Computed values

We ran LAK ΔSCF on r2SCAN geometries on a Zn atom (with a share of the trapped electrons; neighbours O at 1.98, 2.01 and 2.04 Å; nearest metal Ga at 2.82 Å; 1.65 Å from the defect) at an O vacancy (charge 0; the missing O was bonded to 2 Ga and 1 Zn; nearest metals Ga at 1.6 Å, Zn at 1.6 Å, Ga at 1.7 Å, Zn at 3.1 Å and In at 3.3 Å) in amorphous InGaZnO4 (remark: not checked against measurements; a learned potential made the glass) and found that its core-level Zn 2p binding-energy shift (relative to its element's mean in the defect-free film) is 0.11 eV.

When a Zn atom (neighbours O at 1.96, 1.98 and 2.15 Å; H at 1.61 Å; nearest metal Zn at 2.89 Å; 1.61 Å from the defect) at an O vacancy holding two H (charge 0; as two H on metals; the missing O was bonded to 2 In and 1 Zn; nearest metals Zn at 1.9 Å, In at 2.0 Å, In at 2.1 Å, In at 3.1 Å and In at 3.4 Å) in amorphous In-Zn-O with In:Zn = 1:1 is calculated with HSE06 ΔSCF on r2SCAN geometries (remark: not checked against measurements; a learned potential made the glass; includes a lasting rearrangement of the glass), the core-level Zn 2p binding-energy shift (relative to its element's mean in the defect-free film) is 0.29 eV.

When a Zn atom (neighbours O at 1.89, 1.90 and 1.95 Å; nearest metal Zn at 3.11 Å; 2.48 Å from the defect) at an O vacancy (charge +2; the missing O was bonded to 1 In and 3 Zn; nearest metals In at 1.6 Å, Zn at 2.5 Å, Zn at 2.5 Å, Zn at 2.7 Å and Ga at 3.0 Å) in amorphous In-Ga-Zn oxide (In:Ga:Zn = 1:1:4) is calculated with r2SCAN ΔSCF (remark: not checked against measurements; a learned potential made the glass; without the cell's charged background, about 0.2 eV higher per unit of positive charge), the core-level Zn 2p binding-energy shift (relative to its element's mean in the defect-free film) is 0.79 eV.

We ran r2SCAN ΔSCF on HSE06 geometries on a Zn atom (bonded to 4 O at 1.91 to 2.12 Å; 4.7 Å into the amorphous InGa3Zn2O8 from the interface) in a stack of amorphous Al₂O₃ on an amorphous InGa₃Zn₂O₈ substrate (remark: atoms' shifts narrowly missed their lab check; one small model of the interface) and found that its core-level Zn 2p binding-energy shift (relative to the mean line inside the amorphous InGa3Zn2O8) is -0.35 eV.

When a Zn atom (neighbours O at 1.94, 1.94, 1.98 and 2.07 Å; nearest metal Ga at 2.97 Å; 2.38 Å from the defect) at interstitial H (charge +1; as a hydroxyl; nearest metals Zn at 2.4 Å, Zn at 2.5 Å, In at 2.6 Å, Zn at 2.7 Å and Zn at 3.0 Å) in amorphous In-Ga-Zn oxide (In:Ga:Zn = 1:3:2) is calculated with r2SCAN ΔSCF (remark: not checked against measurements; a learned potential made the glass; without the cell's charged background, about 0.2 eV higher per unit of positive charge), the core-level Zn 2p binding-energy shift (relative to its element's mean in the defect-free film) is 0.02 eV.

When Cu_Zn–F_O in wurtzite zinc monoxide (charge 0, atom: Zn with 3 O at 1.93 to 1.94 Å and 1 F at 2.08 Å, 2.1 Å from the defect) is calculated with r2SCAN ΔSCF (remark: such values missed their lab check, which had only other elements), the core-level Zn 2p binding-energy shift (relative to the perfect crystal) is 0.48 eV, the initial-state part of the Zn 2p shift (relative to the perfect crystal) is 0.40 eV and the final-state (screening) part of the Zn 2p shift (relative to the perfect crystal) is 0.08 eV.

When the metal atom (of those within 4 Å) whose 1s level changes most at an O vacancy (charge +2) in amorphous multicomponent oxide with In, Ga and Zn cations in a mole ratio of 1:3:6 is calculated with HSE06 ΔSCF on r2SCAN geometries (remark: not checked against measurements; a learned potential made the glass; without the cell's charged background, about 0.2 eV higher per unit of positive charge; some sites aren't minima in HSE06; some sites include a lasting rearrangement of the glass), the core-level Zn 2p binding-energy shift (relative to its element's mean in the defect-free film, mean over 12 sites where that is Zn) is 0.55 eV, the core-level Zn 2p binding-energy shift (relative to its element's mean in the defect-free film, lowest of 12 sites where that is Zn) is -0.56 eV, the core-level Zn 2p binding-energy shift (relative to its element's mean in the defect-free film, highest of 12 sites where that is Zn) is 1.23 eV, the core-level Zn 2p binding-energy shift (relative to its element's mean in the defect-free film, mean over the 9 sites where it's bonded to 3 O) is 0.74 eV and the core-level Zn 2p binding-energy shift (relative to its element's mean in the defect-free film, mean over the 3 sites where it's bonded to 4 O) is -0.02 eV.

We ran HSE06 ΔSCF on r2SCAN geometries on a Zn atom (neighbours O at 1.90, 1.91 and 2.02 Å; H at 1.70 Å; nearest metal In at 2.97 Å; 1.7 Å from the defect) at an O vacancy holding one H (charge +1; as H on metal; the missing O was bonded to 3 In and 1 Zn; nearest metals Zn at 1.9 Å, In at 2.2 Å, In at 2.4 Å, In at 2.6 Å and In at 3.5 Å) in amorphous multicomponent oxide with In, Ga and Zn cations in a mole ratio of 2:1:1 (remark: not checked against measurements; a learned potential made the glass; without the cell's charged background, about 0.2 eV higher per unit of positive charge) and found that its core-level Zn 2p binding-energy shift (relative to its element's mean in the defect-free film) is 0.42 eV.

We ran HSE06 ΔSCF on r2SCAN geometries on a Zn atom (neighbours O at 1.89, 1.90 and 2.33 Å; H at 1.66 Å; nearest metal Zn at 2.60 Å; 1.66 Å from the defect) at an O vacancy holding one H (charge -1; as H on metal; the missing O was bonded to 1 In and 3 Zn; nearest metals Zn at 1.9 Å, Zn at 2.0 Å, Zn at 2.1 Å, In at 2.1 Å and Zn at 3.0 Å) in amorphous In-Zn-O with In:Zn = 1:3 (remark: not checked against measurements; a learned potential made the glass; it may ionize in a larger cell; metals trap two of the electrons, and in HSE06 such forms are almost never as stable as charge +1; without the cell's charged background, about 0.2 eV higher per unit of positive charge) and found that its core-level Zn 2p binding-energy shift (relative to its element's mean in the defect-free film) is 0.62 eV.

When F on O's site next to Zn on Sn's site in rutile SnO2 [P42/mnm] (charge -1, atom: Zn with 5 O at 1.99 to 2.11 Å and 1 F at 2.37 Å, part of the defect) is calculated with HSE06 ΔSCF on r2SCAN geometries (remark: such values missed their lab check, which had only other elements), the core-level Zn 2p binding-energy shift (relative to Zn on Sn's site at charge -2) is 0.72 eV.

When a Zn atom (neighbours O at 1.92, 1.93, 2.01 and 2.07 Å; nearest metal Ga at 3.07 Å; 2.28 Å from the defect) at interstitial H (charge +1; as a hydroxyl; nearest metals Zn at 2.3 Å, Ga at 2.4 Å, Zn at 2.7 Å, In at 2.8 Å and Ga at 2.9 Å) in amorphous multicomponent oxide with In, Ga and Zn cations in a mole ratio of 3:1:2 is calculated with HSE06 ΔSCF on r2SCAN geometries (remark: not checked against measurements; a learned potential made the glass; without the cell's charged background, about 0.2 eV higher per unit of positive charge), the core-level Zn 2p binding-energy shift (relative to its element's mean in the defect-free film) is 0.49 eV.

When a Zn atom (neighbours O at 1.95, 2.05 and 2.15 Å; H at 1.56 Å; nearest metal Ga at 3.05 Å; 1.56 Å from the defect) at an O vacancy holding two H (charge 0; as two H on metals; the missing O was bonded to 2 Ga and 2 Zn; nearest metals Ga at 1.9 Å, Zn at 2.3 Å, Zn at 2.7 Å, Zn at 3.0 Å and Ga at 3.0 Å) in amorphous Ga-Zn-O with Ga:Zn = 1:1 is calculated with r2SCAN ΔSCF (remark: not checked against measurements; a learned potential made the glass), the core-level Zn 2p binding-energy shift (relative to its element's mean in the defect-free film) is -0.13 eV.